Compound & Functional & Remark & Excess energy of the grain boundary per unit area [J m⁻²] \\
\hline
Σ83 (735)[11-2] symmetric tilt grain boundary in rock-salt ZrN & RPBE & not checked against measurements & 2.089 \\
Σ9 (771)/(-5-57)[1-10] asymmetric tilt grain boundary in rock-salt MgO & PBEsol & not checked against measurements & 2.500 \\